Formula & Space group & System & Functional & Remark & Result \\
\hline
cubic TaC & Fm$\bar{3}$m & randomly located tantalum vacancy defects (V_Ta), 2.9 per 100 lattice sites, or 6% of the Ta sites & DFT-PBEsol & - & theoretical density 13.9 g/cm^3; volume change relative to the perfect crystal with the same number of lattice sites (uncertainty at least 0.5 percentage points) -0.7 % \\
gaseous FeI2(CO)3 & - & name: tricarbonyldiiodoiron & r2SCAN-D4//ωB97X-D3(BJ) & not checked against measurements; a ground state's spin is unsure & vertical IP 8.01 eV; adiabatic electron affinity (AEA) 3.73 eV \\
gas-phase dissociative ionization e⁻ + CuCp(NCMe) → Cu(NCMe) + Cp⁺ + 2 e⁻ & - & NCMe: acetonitrile & ωB97M-V//ωB97X-D3(BJ) & not checked against measurements & thermodynamic threshold (T = 0 K) 11.73 eV \\
solid Ti2(C6H18N4Si)2(NMe2)4 (C6H18N4Si has SMILES CN(C)[Si]([N-2])(N(C)C)N(C)C) & - & molecular crystal, space group P-1, 1 formula unit per primitive cell & rev-vdW-DF2 & this method missed its lab check on differences between like compounds; melting and decomposition are ignored; this method overstates metal-organics' vapor pressures, on average over tenfold; this functional's sublimation energies depend on the pseudopotentials & log10 vapour pressure (Pa) at 25 °C -8.3; log10 vapour pressure (Pa) at 150 °C 0.0; log10 vapour pressure (Pa) at 200 °C 2.1; log10 vapour pressure (Pa) at 250 °C 3.8; solid–vapour equilibrium temperature at 1 Torr 473 K \\
clean (110) surface of tungsten & - & Cl atom (bonded to 3 W of the surface) of the adsorbed product of the step HfCl4 → HfCl3* + Cl*, coverage 0.88 per nm² & PBEsol ΔSCF on r2SCAN+rVV10 geometries & its lab check passed, but had no case like this; the product may have lower forms & Cl 2p3/2 binding energy (referenced to the Fermi level, calibrated to one measured line) 199.69 eV \\
amorphous MoO3 with 4.1 OH per nm² (a model of molybdenum's native oxide) & - & (cyclopentadienyl)trimethoxohafnium adsorbed, 1.46 nm² cell, gas at 10 Pa & transition-state theory on rev-vdW-DF2//r2SCAN+rVV10 & not checked against measurements; includes a rearrangement of the surface; one patch of a glass that a learned potential made & log10(θ) at adsorption-desorption equilibrium for the intact molecule, 250 °C, reactions ignored -2.9 \\
Pca2₁ ZrO$_{2}$ with 6.25% Al on cation sites, compensated by vacancies on 1.56% of O sites & - & clamped to the polar phase's (001) plane at -2% biaxial strain, in its own lowest orientation, one quasi-random Zr30Al2O63 cell & HSE06 on r2SCAN+rVV10 geometries & not checked against measurements & theoretical VBM–CBM gap (counting any defect levels) 5.14 eV \\
amorphous In-Ga mixed oxide with a molar In-to-Ga ratio of 3:1 & - & O atom (bonded to 2 In and 2 Ga; to 1 In and 2 Ga without the defect; 2.88 Å from the defect) at interstitial H (charge -1; as a hydroxyl; nearest metals In at 2.6 Å, Ga at 2.6 Å, In at 2.8 Å, In at 2.8 Å and In at 3.1 Å) & HSE06 on r2SCAN geometries & such values missed their lab check; a learned potential made the glass; it may ionize in a larger cell; metals trap two of the electrons, and in HSE06 such forms are almost never as stable as charge +1; includes a lasting rearrangement of the glass & ¹⁷O QCC (C_Q) -1.95 MHz \\
the gas-phase reaction [GaH2Cl]2 → 2 GaH2Cl & - & - & a collision-limit estimate on ωB97M(2)//PBE0-D3(BJ) & not checked against measurements & upper limit of log10 k∞ (k∞ in s⁻¹) at 200 °C 5.9; upper limit of log10 k∞ (k∞ in s⁻¹) at 300 °C 8.0; upper limit of log10 k∞ (k∞ in s⁻¹) at 400 °C 9.4 \\
gaseous Ir(CO)(N2) & - & name: carbonyl(dinitrogen)iridium & binary-encounter-Bethe (BEB) theory on Hartree-Fock orbitals with an ωB97M-V threshold & not checked against measurements; Hartree-Fock's electronic state may differ from DFT's & total ionization cross section at an incident electron energy of 70 eV 11.3 Å²; total ionization cross section at an incident electron energy of 100 eV 11.3 Å²; total ionization cross section at an incident electron energy of 200 eV 9.37 Å²; total ionization cross section at an incident electron energy of 500 eV 5.73 Å²; total ionization cross section at an incident electron energy of 1000 eV 3.54 Å² \\
bare ruthenium(0001) & - & reaction RuO4 → RuO3* + O* at a full inhibitor layer of butyl(dimethylamino)dimethylsilane (bound by SiMe2(nBu)(NMe2) → SiC8H20N* + ½ H2; 1.9 per nm²), 1.57 nm² cell, gas at 10 Pa & transition-state theory on optB88-vdW//r2SCAN+rVV10 & not checked against measurements; an unconfirmed saddle; the inhibitors move aside, over an unknown barrier; with estimated vibrations & log10 of the backward rate constant (s⁻¹) at 250 °C 9.6; base-10 logarithm of the reactive sticking coefficient, 250 °C 0.0 \\
gas-phase dissociative ionization e⁻ + Hacac → CH3C(OH)CHCO⁺ + CH3 + 2 e⁻ & - & parent molecule: acetylacetone (enol) & ωB97M-V//ωB97X-D3(BJ) & - & thermodynamic threshold (T = 0 K) 9.97 eV \\